First-principles data

At the r²SCAN level, HgCu₂S₂ in P4̄m2 shows a density ρ of 6.81 g cm⁻³, an energy above the convex hull of competing phases of 104 meV atom⁻¹, an E_coh of 2.97 eV per atom and a Fermi-level density of states of 0.13 per eV per atom.